Calculated properties

DFT (PBEsol) gives the band of the Si-O stretch of OH bonded to Si (the 3rd highest in wavenumber of 3 such; one mode per cell) at the reacting site after the step (O)2Hf(NEtMe)2* + H2O → (O)2Hf(NEtMe)(OH)* + HNEtMe (earlier: Hf(NEtMe)4 binds at O-H and loses NEtMe as HNEtMe, then the grafted group loses NEtMe as HNEtMe to another O-H) on amorphous SiO2 with 4.1 OH per nm² (1.5 nm² cell) (remark: one small patch, and a learned potential made the glass; the product may have lower forms) a ⟨d⟩ of the stretching bonds of 1.650 Å. DFT (PBEsol) gives the band of the antisymmetric Si-N stretch of NH bonded to two Si (mixed with the bend of NH bonded to two Si; 9 modes per cell) on β-Si3N4(0001) with 6.0 Cl and 6.0 NH per nm² (1.5 nm² cell) a ⟨d⟩ of the stretching bonds of 1.699 Å.